Calculated properties

Crystal & Symmetry & System & Method & Inelastic lifetime τ of 2 eV electrons in the G0W0 approximation [fs] & Inelastic mean free path (IMFP) of 2 eV electrons from G₀W₀ [nm] & G0W0 hole lifetime at 2 eV [fs] & Hole IMFP at 2 eV (G0W0) [nm] & Inelastic mean free path (IMFP) of 5 eV electrons from G₀W₀ [nm] & Single-shot GW IMFP of majority-spin electrons divided by that of minority-spin electrons at 2 eV \\
\hline
D03 Fe₃Co & No. 225 & start: r²SCAN & G0W0 from r²SCAN & 8.2 & 2.4 & 6.8 & 1.1 & 1.2 & 12.2 \\